Computed values

At the r2SCAN level, hafnium zirconate in #119 shows an ε_s of 14. When Hf0.5Zr0.5O2 (alloy) is measured, the static permittivity is 61 (10 nm film, 1 kHz, zero bias, oxygen-deficient (0.1 s ozone dose), mixed orthorhombic/tetragonal, small-signal capacitance).

According to r2SCAN, RbLiSiF₆ in #216 has an ε_s of 13.

According to r2SCAN+rVV10, antimony selenide bromide in #62 has an ε_s of 66.

At the r2SCAN level, Na₂TiOBr₄ in #44 shows an ε_s of 8.